Calculated properties

MnNiAs in P-62m / r2SCAN (remark: without LO-TO splitting) / maximum zone-center phonon frequency (no LO-TO splitting): 256 1/cm